Computed values

F-terminated Si(111) with one F per top-layer Si atom, etch step (*Si)3SiF + FNO(g) → (*Si)2SiF2 + *Si(NO) (FNO breaking the Si-Si back bond), surface unit cell of 1.15 nm² by rev-vdW-DF2//r2SCAN+rVV10 (remark: not checked against measurements) -> adsorption energy before reaction (negative if bound) -0.25 eV
alpha-cristobalite SiO₂ (101) surface, single silanol coverage 4.9 /nm², reaction O-H* + SiH2(NHtBu)2 → O-SiH2(NHtBu)* + tBuNH2 (first ligand exchange), surface cell area 1.63 nm² by RPBE//r2SCAN+rVV10 (remark: not checked against measurements) -> adsorption energy before reaction (negative if bound) 0.02 eV, reaction energy (from the separated reactants to the separated products) -0.77 eV, reaction energy (from the separated reactants to the adsorbed products, before desorption) -0.53 eV, desorption energy of the gaseous product -0.24 eV
H-terminated Si(001)-(2×1) except at the reaction site, reaction Si2H6(g) → Si2H5* + H* (dissociative adsorption) at the two atoms of one dimer (bare Ge and bare Ge), surface cell area 2.36 nm² by rev-vdW-DF2//r2SCAN+rVV10 (remark: not checked against measurements) -> adsorption energy before reaction (negative if bound) -0.38 eV, reaction energy (from the separated reactants to the product) -1.59 eV